Simulation summary

Compound; Space group; Case; Method; Remark; Result
Cr5Te4 (chromium telluride); I4/m; at the lattice parameters of Ti5Te4; DFT-r2SCAN; doubtful; "density of states within about 0.2 eV of the Fermi level 0.509 states/eV per atom; spin polarisation near the Fermi level 5.83 %; largest spin moment on one atom 3.471 μB"
Sc5In4Ge (scandium indium germanide); P4/mmm; ε_biax = +3% in the (110) plane, all other strains zero; DFT-PBEsol; -; "density of states within about 0.2 eV of the Fermi level 1.116 states/eV per atom; energy relative to the unstrained cell 18.60 meV/atom; mean in-plane stress, positive in tension 4.566 GPa"
ordered Ta0.625Nb0.375; P4/mmm; -; SOGGA; -; density of states within about 0.2 eV of the Fermi level 1.412 states/eV per atom
VWGe4 (vanadium tungsten germanide); C2/m; -2.4% equibiaxial strain in (100); SCAN; -; density of states within about 0.2 eV of the Fermi level 0.350 states/eV per atom
Ti-Ni compound Ti5Ni3; Im-3m; -; vdW-DF; -; density of states within about 0.2 eV of the Fermi level 1.647 states/eV per atom
Y-Ni-In compound YNiIn; P-62m; +2% equibiaxial strain in (10-10); DFT-PBEsol; -; "density of states within about 0.2 eV of the Fermi level 0.808 states/eV per atom; mean in-plane stress, positive in tension 2.538 GPa"
Hf-W compound Hf2W7; P-3m1; -2% equibiaxial strain in (0001); MVS; -; density of states within about 0.2 eV of the Fermi level 0.723 states/eV per atom
TiSnS4 (titanium tin sulfide); P2/m; -; SOGGA; -; density of states within about 0.2 eV of the Fermi level 0.177 states/eV per atom
Hf-Rh-Au-Al compound Hf3Rh2AuAl3; P-62m; -; DFT-PBEsol; -; density of states within about 0.2 eV of the Fermi level 0.310 states/eV per atom
Zr2Si (zirconium silicide); I4/mcm; -; vdW-DF-C09; -; density of states within about 0.2 eV of the Fermi level 0.535 states/eV per atom
In3GaBAs5; R3m; -; v2-sregTM; -; density of states within about 0.2 eV of the Fermi level 0.042 states/eV per atom
GeH4; Pmma; -; rev-vdW-DF2; -; "density of states within about 0.2 eV of the Fermi level 0.148 states/eV per atom; energy relative to the P212121 structure 145.1 meV/atom"
Nb2CuCS2; P3m1; -; DFT-PBEsol; -; "density of states within about 0.2 eV of the Fermi level 0.292 states/eV per atom; shear modulus (Hill average) 79.85 GPa; Young's modulus (Hill average) 207.8 GPa; elastic constant C11 274.9 GPa; elastic constant C12 92.91 GPa; elastic constant C13 132.9 GPa"
Pd2Pt6Si (palladium platinum silicide); Immm; -1.5% uniaxial deformation along [010], cell otherwise fixed; DFT-r2SCAN; -; "density of states within about 0.2 eV of the Fermi level 0.954 states/eV per atom; energy relative to the unstrained cell 4.057 meV/atom; uniaxial stress, positive in tension -6.203 GPa"
Cu-Au-In-Sn compound CuAuInSn2; P3m1; -; DFT-PBEsol; -; density of states within about 0.2 eV of the Fermi level 0.417 states/eV per atom
Co-Cu compound Co7Cu; Fm-3m; at the lattice parameters of Pd7Cu; DFT-PBEsol; -; "density of states within about 0.2 eV of the Fermi level 1.640 states/eV per atom; spin polarisation near the Fermi level -77.69 %; shear modulus (Hill average) 27.55 GPa; Young's modulus (Hill average) 62.71 GPa; elastic constant C11 51.21 GPa; elastic constant C12 17.73 GPa"